Computed values

## orthorhombic InGa6As5Sb2 in Imm2, no. 44, P = 4.5 GPa
PET-OMat-S (machine-learned potential) results
remark: without LO-TO splitting
highest Γ-point phonon frequency: 270 1/cm